First-principles data

FeInSrF6 in P3m1
functional: DFT (PBEsol)
lowest ω_opt(Γ) (< 0 if imaginary): -101.6 cm^-1